Calculations on a Ga atom (neighbours O at 1.83, 1.89 and 1.90 Å; H at 1.62 Å; nearest metal Zn at 2.85 Å; 1.62 Å from the defect) at an O vacancy holding one H (charge +1; as H on metal; the missing O was bonded to 2 Ga and 2 Zn; nearest metals Ga at 1.8 Å, Ga at 2.1 Å, Zn at 2.4 Å, Zn at 2.4 Å and Zn at 3.5 Å) in amorphous Ga-Zn oxide (Ga:Zn = 1:1) with r²SCAN ΔSCF (remark: not checked against measurements; a learned potential made the glass; without the cell's charged background, about 0.2 eV higher per unit of positive charge) yield a core-level Ga 2p binding-energy shift (relative to its element's mean in the defect-free film) of 0.23 eV.
With r²SCAN ΔSCF, we obtain for a Ga atom (with a share of the trapped electrons; neighbours O at 1.89, 1.89 and 1.91 Å; nearest metal Ga at 2.41 Å; 1.41 Å from the defect) at an O vacancy (charge 0; the missing O was bonded to 3 Ga and 1 Zn; nearest metals Ga at 1.4 Å, Ga at 1.8 Å, Zn at 2.6 Å, Ga at 2.8 Å and Ga at 3.5 Å) in Ga-Zn-O in the amorphous phase (Ga:Zn at. ratio 5:1) (remark: not checked against measurements; a learned potential made the glass; includes a lasting rearrangement of the glass) a core-level Ga 2p binding-energy shift (relative to its element's mean in the defect-free film) of -0.55 eV.
With LAK ΔSCF on r²SCAN geometries, we obtain for a Ga atom (neighbours O at 1.97, 1.99, 2.00 and 2.00 Å; H at 1.57 Å; nearest metal Ga at 2.99 Å; 1.57 Å from the defect) at interstitial H (charge -1; as H on metal; nearest metals Ga at 1.6 Å, Ga at 2.7 Å, Ga at 2.9 Å, Zn at 3.2 Å and Zn at 3.4 Å) in amorphous multicomponent oxide with In, Ga and Zn cations in a mole ratio of 1:2:1 (remark: not checked against measurements; a learned potential made the glass; usually not the lowest form at this charge; without the cell's charged background, about 0.2 eV higher per unit of positive charge) a core-level Ga 2p binding-energy shift (relative to its element's mean in the defect-free film) of -0.06 eV.
Calculations on a Ga atom (bonded to 4 N at 1.84 to 1.96 Å; 1.8 Å from the defect's centre; 1.5 Å into the GaN from the interface at the N face (000-1) of GaN) at an N dangling bond (backed by three Ga) (charge -1; 0.9 Å into the GaN from the interface at the N face (000-1) of GaN) in a stack of Si$_{3}$N$_{4}$/GaN system (polar GaN orientations) with r²SCAN ΔSCF on HSE06 geometries (remark: atoms' shifts narrowly missed their lab check; one small model of the interface) yield a core-level Ga 2p binding-energy shift (relative to the same atom without the defect) of -0.96 eV.
Calculations on a Ga atom (bonded to 1 H at 1.83 Å and 4 N at 1.97 to 2.03 Å; bonded to the added H; 1.6 Å into the GaN from the interface at the N face (000-1) of GaN) at interstitial H (charge -1; 2.3 Å into the GaN from the interface at the N face (000-1) of GaN) in a stack of epitaxial Al$_{0.25}$Ga$_{0.75}$N constrained to the in-plane lattice of its GaN(0001) substrate with HSE06 ΔSCF (remark: atoms' shifts narrowly missed their lab check; one small model of the interface; the alloy is an ordered stand-in) yield a core-level Ga 2p binding-energy shift (relative to the mean line inside the GaN without the defect) of -0.73 eV.
With LAK ΔSCF on r²SCAN geometries, we obtain for a Ga atom (with a share of the trapped electrons; neighbours O at 1.85, 1.88 and 1.90 Å; nearest metal Zn at 2.49 Å; 4.39 Å from the defect) at interstitial H (charge -1; as a hydroxyl; nearest metals Ga at 2.3 Å, Zn at 2.4 Å, Ga at 2.5 Å, Ga at 2.5 Å and Zn at 2.7 Å) in Ga-Zn-O in the amorphous phase (Ga:Zn at. ratio 2:1) (remark: not checked against measurements; a learned potential made the glass; metals trap two of the electrons; includes a lasting rearrangement of the glass; without the cell's charged background, about 0.2 eV higher per unit of positive charge) a core-level Ga 2p binding-energy shift (relative to its element's mean in the defect-free film) of -0.48 eV.
With HSE06 ΔSCF on r²SCAN geometries, we obtain for the metal atom (of those within 4 Å) whose 1s level changes most at interstitial H (charge +1) in a-InGaZnO$_{4}$ at a low density of 5.24 g/cm³ (remark: not checked against measurements; a learned potential made the glass; without the cell's charged background, about 0.2 eV higher per unit of positive charge; some sites aren't minima in HSE06; some sites include a lasting rearrangement of the glass) a core-level Ga 2p binding-energy shift (relative to its element's mean in the defect-free film, mean over 13 sites where that is Ga) of 0.29 eV, a core-level Ga 2p binding-energy shift (relative to its element's mean in the defect-free film, lowest of 13 sites where that is Ga) of -0.03 eV and a core-level Ga 2p binding-energy shift (relative to its element's mean in the defect-free film, highest of 13 sites where that is Ga) of 0.69 eV.
Calculations on a Ga atom (neighbours O at 1.84, 1.87, 1.89, 1.99 and 2.16 Å; nearest metal Ga at 2.86 Å) in In-Ga-O in the amorphous phase (In:Ga at. ratio 2:1) (quenched structure 6, no defects) with HSE06 ΔSCF on r²SCAN geometries (remark: not checked against measurements; a learned potential made the glass) yield a core-level Ga 2p binding-energy shift (relative to its element's mean in the defect-free film) of 0.05 eV.